Within r2SCAN meta-GGA, PdTeSe (Pmn21, orthorhombic) is found to have a DOS at the Fermi level (SOC included) of 0.45 per eV per atom. Within r2SCAN meta-GGA, Ba5SnGe2 (I4/mcm, tetragonal) is found to have a DOS at the Fermi level (SOC included) of 0.24 per eV per atom. ordered AuIn1.5Ga4.5 (Immm, orthorhombic) was studied in r2SCAN meta-GGA, where its DOS at the Fermi level (SOC included) equals 0.35 per eV per atom. MoNiIr (Imm2, orthorhombic) was studied in r2SCAN meta-GGA, where its DOS at the Fermi level (SOC included) equals 0.76 per eV per atom. MgIr (Cmmm) was studied in r2SCAN meta-GGA, where its DOS at the Fermi level (SOC included) equals 0.30 per eV per atom and its SOC-corrected cohesive energy equals 4.34 eV atom⁻¹. La4SnBi2Te (I-4m2, tetragonal) was studied in r²SCAN+rVV10, where its DOS at the Fermi level (SOC included) equals 0.15 per eV per atom. Ta6Mn5Co (Immm, orthorhombic) was studied in r2SCAN meta-GGA, where its DOS at the Fermi level (SOC included) equals 0.22 per eV per atom and its SOC-corrected cohesive energy equals 5.63 eV atom⁻¹. ScTiNiIr (F-43m, cubic) was studied in r2SCAN meta-GGA, where its DOS at the Fermi level (SOC included) equals 0.60 per eV per atom and its SOC-corrected cohesive energy equals 5.62 eV atom⁻¹. Within r2SCAN meta-GGA, Mg4Pt2In3 (C2/m, monoclinic) is found to have a DOS at the Fermi level (SOC included) of 0.25 per eV per atom. Within r²SCAN+rVV10, Sb2F13 (P-1) is found to have a DOS at the Fermi level (SOC included) of 0.52 per eV per atom. Within r2SCAN meta-GGA, BaAu3Al4 (P4/mmm) is found to have a DOS at the Fermi level (SOC included) of 0.38 per eV per atom. Within r2SCAN meta-GGA, Ca2RhIrGe2 (Ibam, orthorhombic) is found to have a DOS at the Fermi level (SOC included) of 0.48 per eV per atom. Within r2SCAN meta-GGA, PuCdPN (R-3m, rhombohedral) is found to have a DOS at the Fermi level (SOC included) of 0.15 per eV per atom. Within r2SCAN meta-GGA, Sr2CaBiO6 (C2/m, monoclinic) is found to have a DOS at the Fermi level (SOC included) of 0.57 per eV per atom. Ca3AuZn (C2/m, monoclinic) was studied in r2SCAN meta-GGA, where its DOS at the Fermi level (SOC included) equals 0.69 per eV per atom. BiNiF6 (P312, trigonal) was studied in r²SCAN+U, where its DOS at the Fermi level (SOC included) equals 0.13 per eV per atom. La2Ir2In (Immm, orthorhombic) was studied in r2SCAN meta-GGA, where its DOS at the Fermi level (SOC included) equals 0.77 per eV per atom. Within r2SCAN meta-GGA, ScAu4Si2 (Cmmm, orthorhombic) is found to have a DOS at the Fermi level (SOC included) of 0.30 per eV per atom. Hf3MnFe8 (R3m, rhombohedral) was studied in r2SCAN meta-GGA, where its DOS at the Fermi level (SOC included) equals 0.36 per eV per atom and its SOC-corrected cohesive energy equals 5.05 eV atom⁻¹. MoPt6In (P4/mmm, tetragonal) was studied in r2SCAN meta-GGA, where its DOS at the Fermi level (SOC included) equals 0.51 per eV per atom. Sc2AgAu (P4/mmm, tetragonal) was studied in r2SCAN meta-GGA, where its DOS at the Fermi level (SOC included) equals 0.68 per eV per atom. Pt9InAl2 (P4/mmm) was studied in r2SCAN meta-GGA, where its DOS at the Fermi level (SOC included) equals 0.63 per eV per atom. Within r²SCAN+rVV10, Ca3SnBi4 (Pmn21) is found to have a DOS at the Fermi level (SOC included) of 0.33 per eV per atom. Within r2SCAN meta-GGA, Ba2Ga5Sn3 (C2/c) is found to have a DOS at the Fermi level (SOC included) of 0.28 per eV per atom.